ZnIn<sub>2</sub>SnSb<sub>4</sub> (zinc indium tin antimonide) [I-42m], (100) slab, 9.6 Å film by DFT-LDA (remark: doubtful: it includes the strain energy of another functional's geometry) => surface energy 0.8 J/m²
BaCoSi2 [Pmmn], (100) surface, 3.9 Å film by r2SCAN+rVV10 => density of states within about 0.2 eV of the Fermi level 0.795 states/eV per atom
Pt<sub>5</sub>Ni<sub>4</sub>Cu intermetallic [P4/mmm], (110) slab, 7.6 Å film by r2SCAN+rVV10 => work function 5.2 eV
Mg<sub>3</sub>Ir<sub>2</sub>RhSn<sub>3</sub> intermetallic [P-62m], neutral native Rh interstitial, 27-atom cell by MS-PBEl => density of states within about 0.4 eV of the Fermi level 0.461 states/eV per atom
Pd3CuO [Pm-3m] by PBEsol+DMFT => largest lasting moment of a d shell in the paramagnet 0.091 μB, largest instantaneous moment of a d shell 0.805 μB, mass enhancement of the quasiparticles 1.177
Pt<sub>3</sub>CuAl<sub>6</sub> intermetallic [P3m1], (11-20) slab, 6.3 Å film by GGA-PBEsol => work function 4.7 eV
Al<sub>6</sub>C<sub>3</sub>N<sub>2</sub> [R-3m], C-site F (6-fold site), 1 in 12 by mBEEF (remark: doubtful: it includes the strain energy of another functional's geometry) => substitution energy 0.0 eV
As<sub>4</sub>BGa<sub>2</sub>In [Cm], (010) slab, 9.8 Å film by HSE => mean distance to the nearest neighbour 2.276 Å, distance between the film's outermost nuclei 8.595 Å, shortest distance between two atoms 2.051 Å